With ωB97M-V//ωB97X-D3(BJ), we obtain for gaseous TaCl2(OH) (name: dichloro(hydroxo)tantalum) a proportion of Ta 5d character in the extra electron's orbital at the rearranged anion geometry of 80 %, a proportion of Cl 3p character in the extra electron's orbital at the rearranged anion geometry of 9 %, a proportion of Ta 6s character in the extra electron's orbital at the rearranged anion geometry of 6 %, a contribution from outside the free atoms' occupied shells to the added electron's orbital in the rearranged anion of 5 % and a root-mean-square radius of the orbital occupied by the excess electron in the rearranged anion of 1.6 angstrom.